{"formula": "CdZn3S2Te2", "sg": "Cmm2", "case": "+2% biaxial strain in the (010) plane", "xc": "HSE06@PBE", "calculated band gap [eV]": 1.52}